Simulation summary

With r2SCAN+SOC, we obtain for CrB-type HfAl (space group Cmcm) (r2SCAN structure, axes a < c < b) a vF (Fermi-surface average) of 5.89 ×10⁵ m/s.

Calculations on K2SnBi (space group Pbcm, orthorhombic) (geometry optimized at the r²SCAN level, axis convention c < a < b) with PBEsol (remark: without dispersion, so weakly bound layers or chains may lie too far apart) yield a vF (Fermi-surface average) of 6.78 ×10⁵ m/s.

With r2SCAN, we obtain for D024 HfPt3 (relaxed using the r2SCAN functional) a vF (Fermi-surface average) of 6.09 ×10⁵ m/s.

With r2SCAN, we obtain for BaAu2Sn2 (space group P4/nmm, tetragonal) (relaxed using the r2SCAN functional) a vF (Fermi-surface average) of 8.02 ×10⁵ m/s.

Calculations on SrPtIn (space group Pnma) (r2SCAN structure, axes b < a < c) with HSE06 yield a vF (Fermi-surface average) of 6.81 ×10⁵ m/s.

Calculations on MgNi2P (space group Pnma) (r2SCAN structure, axes c < b < a) with HSE06 yield a vF (Fermi-surface average) of 4.61 ×10⁵ m/s.

Calculations on TaNiB2 (space group Pnma, orthorhombic) (at the r2SCAN equilibrium geometry, lattice constants ordered b < a < c) with r2SCAN yield a vF (Fermi-surface average) of 4.36 ×10⁵ m/s.

Calculations on BaPdAs2 (space group Cmcm) (r2SCAN structure, axes c < a < b) with PBEsol yield a vF (Fermi-surface average) of 6.70 ×10⁵ m/s.

Calculations on Y2Rh3Ge (space group R-3m, rhombohedral) (relaxed using the r2SCAN functional) with r2SCAN yield a vF (Fermi-surface average) of 5.24 ×10⁵ m/s.

With LAK, we obtain for Ru3Al2B2 (space group Cmmm, orthorhombic) (geometry optimized at the r²SCAN level, axis convention c < a < b) a vF (Fermi-surface average) of 5.02 ×10⁵ m/s.

With LAK, we obtain for Ca4Rh3H12 (space group Im-3m) (r2SCAN structure) a vF (Fermi-surface average) of 8.48 ×10⁵ m/s.

Calculations on LaRhGe2 (space group Cmcm, orthorhombic) (geometry optimized at the r²SCAN level, axis convention c < a < b) with LAK yield a vF (Fermi-surface average) of 6.62 ×10⁵ m/s.